Calculations on rhenium cluster (n = 3) on a bare MgO(100) substrate (unreacted with the surface) with r2SCAN+rVV10 (remark: this method missed its lab check; the program warned about an electronic state; the flat form isn't level) yield an E(heaped or upright) − E(flat-lying) of -0.14 eV. With harmonic transition-state theory on RPBE//rev-vdW-DF2, we obtain for the reaction Si2H6* → SiH3SiH2* + H* on Si-terminated NbSi2(10-12) precovered with 9.1 Cl per nm² (1.53 nm² cell) (remark: the layer has a lower arrangement that the search missed; the surface itself rearranges; counts from the reactant's rearranged layer; the top may be too high, as its layer is in a higher form than the reactant's; the search may have missed a lower arrangement of the layer; may include a further rebuilding of the surface; the barrier may be far too high, as the top wasn't joined to the reactant; getting through the layer probably has a higher barrier; no saddle, as the path falls straight to the products) a log10 of the reactive sticking coefficient at 300 °C, neglecting site blocking by the layer of -22.4. With r²SCAN, we obtain for a Ga atom (neighbours O at 1.82, 1.86, 1.86 and 1.87 Å; nearest metal Ga at 3.11 Å; 4.95 Å from the defect) at an O vacancy with one H 2.1 Å away (charge 0; as H on metal; the missing O was bonded to 3 Ga; the metals nearest to the vacant site are Ga at 1.1 Å, Ga at 1.8 Å, Ga at 3.0 Å, Ga at 3.5 Å and Ga at 3.7 Å) in Ga2O3 in the amorphous phase (remark: not checked against measurements; a learned potential made the glass; this method's Ga and In couplings were 30 to 70% too small in two measured radicals; the isotropic part lacks core polarization; this form is never the stable one in HSE06) a ⁶⁹Ga Fermi-contact hyperfine constant of 13.3 MHz, a ⁶⁹Ga hyperfine tensor eigenvalue closest to zero of 12.7 MHz, a principal ⁶⁹Ga hyperfine coupling constant of intermediate magnitude of 12.8 MHz and a ⁶⁹Ga hyperfine coupling A_zz (largest-magnitude principal value) of 14.4 MHz. With HSE06 on r2SCAN geometries, we obtain for an H atom (neighbours In at 1.68 Å (which has 3 O); nearest O at 2.53 and 2.63 Å) at interstitial H (charge -1; as H on metal; nearest metals In at 1.7 Å, Ga at 2.7 Å, In at 2.8 Å, Ga at 2.8 Å and Ga at 3.4 Å) in indium gallium oxide (amorphous, 1 In per 1 Ga) (remark: such values missed their lab check, which had only other elements; a learned potential made the glass; usually not the lowest form at this charge) a ²H quadrupole coupling constant C_Q of 0.077 MHz and a quadrupole asymmetry parameter η of 0.01. With DD-PBE0 on HSE06 geometries, we obtain for the Os(Zn) defect in zincite (zinc oxide) (charge +3, spin 1/2, about Cs symmetry, nucleus: O with 3 Zn at 1.97 to 2.00 Å and 1 Os at 2.07 Å, 2.07 Å from the atom with the most spin) an isotropic ¹⁷O hyperfine constant A_iso of 2.40 MHz, an A_dip(¹⁷O) (A∥ = A_iso + 2A_dip) of -2.59 MHz, an electric quadrupole interaction constant eQV_zz/h of O-17 of -2.35 MHz and a ∫(ρ↑ − ρ↓) dV over the atom's Voronoi cell of 0.015 electrons. With binary-encounter-Bethe (BEB) theory on G0W0 levels//ωB97X-D3(BJ), we obtain for gaseous SeBr(NH2) (name: amidobromoselenium) (remark: this method missed its lab check) a maximum total electron-impact ionization cross section of 11.6 Å². With r2SCAN+rVV10, we obtain for Na adatom on freestanding pristine 1H-WSe2 monolayer, biaxially stretched by 2% (where it lands, in a periodic sheet of 81 atoms) (remark: the spin state depends on the k-mesh) an E_HOMO vs. vacuum level on the side with the atom of -3.37 eV and an ε_LUMO relative to E_vac on the atom's side of -3.30 eV. With B3LYP-D4/C-PCM with 12 explicit outer waters, we obtain for the [Ru(SO4)2(OH)(H2O)3]²⁻ anion in water (octahedral, doublet, ligand bound by 2 sulfuryl O; ligand, in any protonation state: sulfate) a mean Ru–O distance to the ligand's sulphuryl O of 2.077 angstrom, an average Ru–OH bond length of 1.945 angstrom, a ⟨r(Ru–OH2)⟩ of 2.108 angstrom, a count of donated hydrogen bonds to outer-sphere water of 3 and a number of H-bonds accepted from outer-shell waters of 12. Calculations on the Pt(In) defect in cubic indium phosphide (F-43m) (charge +1, spin 1, about Cs symmetry, nucleus: In with 4 P at 2.55 to 2.61 Å, 4.17 Å from the atom with the most spin) with r2SCAN on HSE06 geometries (remark: the ground state is unsure; the isotropic part lacks core polarization; in a test radical the isotropic part was over 25% off the all-electron value) yield an indium-115 isotropic HFC constant of 61.9 MHz and an anisotropic ¹¹⁵In hyperfine interaction constant b (A∥ = a + 2b) of 6.62 MHz. With PBE0-D3(BJ), we obtain for the gas-phase reaction Ga(C5Me5) → Ga + C5Me5 (remark: not checked against measurements) an entropy change of the reaction at 298 K and 1 bar of 140 J/(mol K). With r2SCAN+rVV10, we obtain for a single Si adatom on bare GaAs(110) a nearest-neighbor As distance at the saddle point of the minimum-barrier hop of 2.51 angstrom, a height above the topmost atom of the clean surface at the saddle point of the lowest-barrier hop of 1.24 angstrom, a QTAIM (Bader) charge at the saddle point of the lowest-barrier hop of 0.21 e and an abs(μ_spin) on the adatom (Hirshfeld, easiest-hop saddle) of 0.04 μ_B. Calculations on a Ga vacancy near the interface of SiO2 on the polar faces of GaN (3.3 Å into the GaN from interface 1, the Ga face, (0001), of GaN against SiO2, at a site bonded to 4 N) with HISS (remark: one site in one model; the defect moves or rebonds away from this site; a broken-symmetry spin state; the same calculation in HSE06 missed its lab check) yield a U_eff (q = +2) of -0.30 eV and a U_eff (q = +1) of 0.20 eV. With r2SCAN-D4//ωB97X-D3(BJ), we obtain for Al(C2H5)I2 + HI → AlI3 + C2H6 (gas-phase protonolysis) (remark: the same calculation in ωB97M-V missed its lab check on activation energies) an activation enthalpy ΔH‡ at 298 K for the singlet pathway from isolated reactants of -1.1 kJ mol⁻¹. With rev-vdW-DF2//r2SCAN+rVV10, we obtain for the etch step SF4(g) → F (on 1 Ni) + SF3 (on 2 Ni and 1 O), with the surface's Ni-O parted (SF4 breaking its S-F bond) on NiO(100) at zero adsorbate coverage (1.38 nm² cell) (remark: not checked against measurements; no Hubbard U; the path starts from an adduct; the saddle covers only a later part of the step; the saddle covers only part of the step) a reverse barrier of 0.24 eV. Calculations on an O atom (bonded to 2 Ga and 2 Zn; 3.15 Å from the defect) at an O vacancy holding one H (charge -1; as H on metal; the missing O was bonded to 1 In, 1 Ga and 1 Zn; nearest metals Ga at 1.6 Å, Zn at 1.7 Å, In at 2.5 Å, Zn at 3.2 Å and Ga at 3.2 Å) in amorphous InGaZnO_x (In/Ga/Zn molar ratio 1/2/1) with r²SCAN (remark: such values missed their lab check; a learned potential made the glass; metals trap two of the electrons, and in HSE06 such forms are almost never as stable as charge +1) yield an electric quadrupole coupling constant C_Q of the O-17 nucleus of 2.92 MHz and a quadrupole asymmetry parameter η of 0.62. With optB88-vdW on rev-vdW-DF2 geometries, we obtain for an ordered monolayer of the thiol C6H5F9S (R-SH → RS* + ½ H2, R = 1H,1H,2H,2H-perfluorohexyl) on bare Ru(0001) (3.17 molecules per nm², 2 per cell) (remark: not checked against measurements) a reaction energy per molecule relative to the uncoated surface and gas-phase molecules (negative = favorable) of -2.77 eV. With HSE06 ΔSCF on r2SCAN+rVV10 geometries, we obtain for a surface Si atom (bonded to O and 2 C, and to O of the adsorbate; 1.4 Å below the adsorbate-free surface's top heavy atom) beside reacted SOCl2 (turned into CH3Cl2OS (with CH3 from the slab, on Si)) on SiO2(101) (α-cristobalite, OSiMe3: 2.4 nm⁻², OH: 2.4 nm⁻²) (coverage 0.61 per nm²) (remark: its lab check passed, but had no case like this; one of several forms of this termination; other products may be lower) a Si 2p3/2 core-level binding energy (CLBE, from the surface's pre-adsorption vacuum level, aligned to one measured peak) of 106.55 eV and a ΔE_B(Si 2p3/2) relative to the substrate line of -1.32 eV. Calculations on rock salt Al0.75Sc0.25N with C on 4.17% of the anion sites and O on 4.17% of the anion sites (stress-free, one quasi-random Al36Sc12C2N44O2 cell) with HSE06 on r2SCAN+rVV10 geometries (remark: this method missed its lab check) yield a calculated energy band gap (counting any defect levels) of 2.82 eV. Calculations on F⁻-mediated splitting of Si(GeH3)(OH)2-GeH3 (SiGe model cluster) at its Si–Ge bond under aqueous conditions (2 further explicit waters, etchant at 1 mol/L, associative path) with ωB97M-V/SMD//B3LYP-D4 (remark: this method missed its lab check; ωB97M-V's barriers for Ge and SiGe are far above those from measured etch rates) yield a Gibbs energy of activation at 25 °C taken as the largest increase from the reactants or any preceding minimum of 18.7 kJ mol⁻¹, a log10 of the Eyring rate constant per bond (s⁻¹) at 25 °C and 1 M etchant of 9.5 and a per-bond log_10(k_TST/L mol⁻¹ s⁻¹) at 25 °C in the dilute limit of 9.5. With HSE, we obtain for the Bi(Mg) defect in Mg3CdTe4 (P-43m) (an ordered alloy) an upper limit of the stable charge-state range of 1 e and a lowest value of q among the stable charge states of -1 e. Calculations on the tetragonal P42/nmc phase of HfO2 in which lanthanum replaces 6.25% of the cations, filling consecutive cation planes normal to the polar phase's b axis one at a time, and 1.56% of the oxygen atoms are removed for charge balance (stress-free, Hf30La2O63 cell) with r²SCAN (remark: the same calculation in r2SCAN+rVV10 missed its lab check; the tetragonal cell is distorted, and is tetragonal only on average) yield a one third of the trace of the static dielectric tensor at fixed strain of 28.3, a smallest eigenvalue of the static ε_r tensor at zero strain change of 23.9, an intermediate principal component of the static permittivity tensor (clamped) of 28.1 and a maximum principal static dielectric constant, strain-clamped of 32.8. Calculations on an O atom (bonded to 4 In; 3.12 Å from the defect) at interstitial H (charge +1; as a hydroxyl; nearest metals In at 2.4 Å, In at 2.7 Å, In at 2.7 Å, In at 2.8 Å and In at 2.8 Å) in In2O3 in the amorphous phase with r²SCAN (remark: such values missed their lab check; a learned potential made the glass) yield an electric quadrupole coupling constant C_Q of the O-17 nucleus of -1.17 MHz and a quadrupole asymmetry parameter η of 0.54. Calculations on Al(C2H5)3(a) → Al(C2H5)2(a) + C2H5(a), RuAl(110), Al/Ru termination with harmonic transition-state theory on r2SCAN+rVV10//rev-vdW-DF2 (remark: the same calculation in rev-vdW-DF2 missed its lab check on barriers; the slab's lower magnetic state isn't used) yield a decadic logarithm of the forward rate coefficient in s⁻¹ at 200 °C of 9.7, a decadic logarithm of the forward rate coefficient in s⁻¹ at 300 °C of 10.4, a decadic logarithm of the forward rate coefficient in s⁻¹ at 400 °C of 10.8, a log10 of the reverse rate constant in s⁻¹ at 300 °C, per site at unit coverages of 6.5 and a log10 of the reaction probability per gas-surface collision at 300 °C of 0.0. With PBEsol on HSE06 geometries, we obtain for Se on O's site in monoclinic HfO2 (P21/c) (charge +1, spin 1/2, on the O site with 3 Hf at a mean 2.08 Å, about C1 symmetry, nucleus: Hf with 6 O at 2.04 to 2.19 Å and 1 Se at 2.49 Å, 2.49 Å from the atom with the most spin) (remark: this charge is never the stable one; the isotropic part lacks core polarization) an isotropic hyperfine coupling constant of ¹⁷⁷Hf of -10.0 MHz and an axial part (A∥ − A_iso)/2 of the ¹⁷⁷Hf hyperfine tensor of -0.42 MHz.